| Crystal | Symmetry | System | Method | Remark | Result |
|---|---|---|---|---|---|
| amorphous In-Ga-Zn oxide (In:Ga:Zn = 4:2:3) | - | O atom (bonded to 1 In, 1 Ga and 1 Zn at 1.82 to 2.11 Å), defect-free, quenched sample 6 | r²SCAN with semicore states | such values missed their lab check; a learned potential made the glass | C_Q(¹⁷O) 4.43 MHz |
| zinc-blende InP | F-43m | Nb on In's site | r²SCAN+rVV10 | - | Bader charge on Nb for defect charge state q = +2 1.61 e; Bader charge on Nb for defect charge state q = +1 1.50 e; Bader charge on Nb for defect charge state q = 0 1.36 e |
| Ba-alloyed SrTiO3 perovskite with 2 Ba on the Sr sublattice per 8 formula units | - | one quasi-random cell, stress-free, space group Cm | DD-PBE0 on r²SCAN+rVV10 geometries | not checked against measurements | theoretical E_gap 3.41 eV |
| w-AlN | - | Sn_Al defect, charge +1, atom: Al with 4 N at 1.87 to 1.91 Å, 3.1 Å from the defect | r²SCAN ΔSCF | such values missed their lab check, which had only other elements | EB(Al 2p) − EB(Al 2p, perfect crystal) 0.51 eV; initial-state Al 2p binding-energy shift with respect to the pristine crystal 0.52 eV; final-state contribution to the Al 2p core-level shift relative to the perfect crystal -0.01 eV |